{"compound": "triclinic HgHCl", "space_group": "P1", "method": "HSE06+D3(BJ)", "electron effective mass [electron masses]": 0.60}
{"compound": "orthorhombic ordered Cs0.5Rb0.5NaZr0.5Ti0.5O3", "space_group": "Amm2", "method": "HLE16", "remark": "doubtful", "electron effective mass [electron masses]": 4.78}